{"formula": "hexagonal TiSnO₄", "sg": "P6₃mc, No. 186", "xc": "DFT (LDA)", "remark": "doubtful: the cell and its end members may not have kept one structure", "mixing enthalpy with respect to P63/mmc TiO₂ and P63/mmc SnO₂ [meV atom⁻¹]": -43.62}
{"formula": "trigonal TiSn₃O₈", "sg": "P3m1, No. 156", "xc": "SCAN", "remark": "doubtful: it includes the strain energy of another functional's geometry", "mixing enthalpy with respect to P63/mmc TiO₂ and P63/mmc SnO₂ [meV atom⁻¹]": -10.98}